Calculated properties

wurtzite HgS; DFT-HSE06; calculated minimum direct band gap 0.393 eV [experiment: HgS (P3121): band gap = 2.0 eV (red form)]
MgPd5P in P4/mmm, neutral Mg-on-Pd antisite (12-fold site), 28-atom cell, from the pure elements; DFT-PBEsol; defect formation enthalpy ΔH_f -0.3 eV
cubic NiSi₂ in #225, (111) face, t_film = 9.3 Å; DFT-PBE; electron work function 4.5 eV [experiment: NiSi2 (Fm-3m): work function = 5.03 eV]
orthorhombic ordered Mg₀.₅Zn₀.₅O in #31, (100) face, t_film = 8.2 Å; DFT-PBE (remark: doubtful: it includes the strain energy of another functional's geometry); E_surf 1.3 J m⁻²
rhombohedral ordered Cd₀.₂Zn₀.₈S in #160; DFT-PBEsol; single-crystal elastic constant C13 46.71 GPa; single-crystal elastic constant C33 139.5 GPa; single-crystal elastic constant C44 24.26 GPa
rhombohedral AlNi in #166, (101̄0) face, t_film = 4.7 Å; DFT-PBEsol; avg. NN distance r_NN 2.381 angstrom; film thickness measured between the outermost atomic centers 4.014 angstrom; shortest nearest-neighbor distance 2.355 angstrom
rhombohedral ordered GaP₀.₅Sb₀.₅ in #160, (112̄0) face, t_film = 8.3 Å; PBE+D4; ionization potential 4.8 eV
zinc-blende CdSe in #216, (110) face, t_film = 4.3 Å; RPBE (remark: doubtful: it includes the strain energy of another functional's geometry); E_surf 0.1 J m⁻²
CaH₂O₂, neutral Ca monovacancy (V(Ca)) in a sheet, pure-element reservoirs, 35-atom supercell; DFT-PBE; defect formation enthalpy ΔH_f 10.0 eV
monoclinic ordered YSc₀.₅Al₀.₅N₂ in #8; DFT-PBEsol; m_h* (harmonic average over directions) 0.633 m0
tetragonal Au₂Mn in #139, (001) face, t_film = 8.7 Å; DFT-r2SCAN (remark: doubtful: it includes the strain energy of another functional's geometry); E_surf 1.3 J m⁻²
KLaTi2O6 in Pmm2, P substituting for O (site 4 of 4), 1 in 24; MACE-MPA-0 (machine-learned potential); substitution energy E_sub 7.0 eV